crystal  symmetry  system  method  remark  result
tetragonal Fe4Pd5(110)  I4/mmm  11.3 Å thick film  HSE  doubtful: it includes the strain energy of another functional's geometry  surface formation energy 1.36 J m-2
tetragonal Sc5SbTe4  I4/m  Br_Te defect, 1-in-12 replacement  r2SCAN+SOC  -  electronic DOS in a window of about ±0.4 eV centered on the Fermi energy 0.734 states/eV per atom
Na2GeHfSe4  P2/m  neutral Na vacancy (site 2 of 2), 32-atom cell, from the pure elements  r²SCAN  -  energy of formation 2.09 eV
orthorhombic Sc6Ag5Sn  Immm  -  MACE-MPA-0 (machine-learned potential)  -  formation energy -0.35 eV atom⁻¹